B1 CaSe by DFT-PBEsol => εs 12.0 [measured: static permittivity = 7.8]